First-principles data

Within B3LYP-D4/C-PCM, the solute Ge(GeH₃)(OH)₂-GeH₃ in liquid H2O (before any attack on the bond shown by the dash) is found to have a d(Ge–Ge) for the bond to the leaving group of 2.448 Å.
the intermediate in the aqueous cleavage of the Ge-Ge bond of GeH(GeH3)(OH)-GeH3 (a cluster model of germanium) by HF2⁻ (3 further explicit waters, etchant at 1 mol/L, direct path with no adduct; at this point: with the bond broken and a new group on the center) was studied in B3LYP-D4/C-PCM, where its d(Ge–Ge) for the bond to the leaving group equals 3.926 Å, its Ge–F bond distance (new bond) equals 1.817 Å and its angle between the newly formed bond and the leaving-group bond equals 147 °.
the second transition state in the aqueous cleavage of the Ge-Ge bond of GeH2(OH)-GeH3 (a cluster model of germanium) by water (3 further explicit waters, in pure water, direct path with no adduct; at this point: H transfer) was studied in B3LYP-D4/C-PCM, where its d(Ge–Ge) for the bond to the leaving group equals 4.232 Å and its imaginary frequency magnitude equals 748 cm^-1.
Within B3LYP-D4/C-PCM, the intermediate in the aqueous cleavage of the Ge-Ge bond of Ge(GeH3)(SiH3)(OH)-GeH3 (a cluster model of SiGe) by F⁻ (3 further explicit waters, etchant at 1 mol/L, direct path with no adduct; at this point: with the bond broken and a new group on the center) is found to have a d(Ge–Ge) for the bond to the leaving group of 3.853 Å, a Ge–F bond distance (new bond) of 1.836 Å and an angle between the newly formed bond and the leaving-group bond of 159 °.
the second transition state in the aqueous oxidation of the Ge-Ge bond of GeF3-GeH3 (a cluster model of germanium) by HO2⁻ (3 further explicit waters, etchant at 1 mol/L, multistep oxidation; at this point: Ge-O forms) was studied in B3LYP-D4/C-PCM, where its d(Ge–Ge) for the bond to the leaving group equals 2.447 Å, its imaginary frequency magnitude equals 56 cm^-1, its Ge···O distance for the bond being formed equals 2.808 Å and its angle θ between the incipient bond and the bond to the leaving group (LG) equals 77 °.
the second intermediate in the aqueous cleavage of the Ge-Ge bond of GeHF2-GeH3 (a cluster model of germanium) by F⁻ (3 further explicit waters, etchant at 1 mol/L, associative path; at this point: adduct) was studied in B3LYP-D4/C-PCM, where its d(Ge–Ge) for the bond to the leaving group equals 2.482 Å, its Ge–O bond distance (new bond) equals 2.221 Å and its angle between the newly formed bond and the leaving-group bond equals 91 °.
Within B3LYP-D4/C-PCM, the second transition state in the aqueous oxidation of the Ge-Ge bond of Ge(OH)3-GeH3 (a cluster model of germanium) by H2O2 (3 further explicit waters, etchant at 1 mol/L, multistep oxidation; at this point: Ge-O forms, Ge-Ge breaks and O-O breaks) is found to have a d(Ge–Ge) for the bond to the leaving group of 2.548 Å and an imaginary frequency magnitude of 472 cm^-1.
the second transition state in the aqueous cleavage of the Ge-Ge bond of Ge(GeH3)(OH)2-GeH3 (a cluster model of germanium) by HF with acetic acid (3 further explicit waters, etchant at 1 mol/L, its parts already together, associative path; at this point: Ge-Ge breaks and H transfer) was studied in B3LYP-D4/C-PCM, where its d(Ge–Ge) for the bond to the leaving group equals 3.621 Å and its imaginary frequency magnitude equals 30 cm^-1.